First-principles data

Calculations on orthorhombic SrPdAuGe2 (F222) with PET-MAD-S 1.6 (machine-learned potential) yield an energy of mixing from SrPd2Ge2 and SrAu2Ge2 in the I4/mmm structure of 1.378 meV/atom.